Q: What does r2SCAN+rVV10 give for a gain peak (mostly the Si-H stretch of SiH bonded to B and two Si) in the infrared difference spectrum (after less before, reacting groups only, field normal to the surface, 20 cm-1 line width) of the step BH3(g) → BH2* + H* (at the two atoms of one dimer (bare Si and bare Ge)) on otherwise H-terminated Si(001)-2×1 (2.4 nm² surface cell) (remark: the product may have lower forms)?
A: The harmonic wavenumber is 2111 cm⁻¹.

Task: estimate the DFT (r2SCAN) result for a C atom occupying a Si lattice site adjacent to the Si vacancy in α-quartz silicon(IV) oxide (charge 0, C1 symmetry, local vibrational mode: the 3rd highest of 5, in a phonon gap) (remark: its lab check passed, but had no case like this; may depend on the cell's size and k-points).
Answer: harmonic wavenumber 942 cm⁻¹ and harmonic vibrational frequency with ¹⁸O substituted for ¹⁶O at the defect O atom 940 cm⁻¹